[evGW@r²SCAN] ScN (space group P42/mnm): absorption edge at α = 10 μm⁻¹ = 4.644 eV, optical reflectance for 589 nm light = 16.40 %, index of refraction at 589 nm = 2.361, extinction coefficient k at 589 nm = 0.000, index of refraction at 193 nm = 2.968, extinction coefficient k at 193 nm = 1.494; vs lab value: ScN (Fm-3m): refractive index 2.46
[PBEsol0] AgLaO₃ (space group Ama2): absorption edge at α = 10 μm⁻¹ = 3.729 eV, optical reflectance for 589 nm light = 16.48 %, index of refraction at 589 nm = 2.366, extinction coefficient k at 589 nm = 0.000, index of refraction at 193 nm = 1.462, extinction coefficient k at 193 nm = 1.053
[r2SCAN] KLaF₄ (space group P4/mmm): absorption edge at α = 10 μm⁻¹ = 7.713 eV, optical reflectance for 589 nm light = 4.224 %, index of refraction at 589 nm = 1.517, extinction coefficient k at 589 nm = 0.000, index of refraction at 193 nm = 1.673, extinction coefficient k at 193 nm = 0.000
[r2SCAN] YSeS (space group Pmmn), 2 + 2 superlattice: absorption edge at α = 10 μm⁻¹ = 3.120 eV, optical reflectance for 589 nm light = 24.71 %, index of refraction at 589 nm = 2.973, extinction coefficient k at 589 nm = 0.092, index of refraction at 193 nm = 2.059, extinction coefficient k at 193 nm = 1.879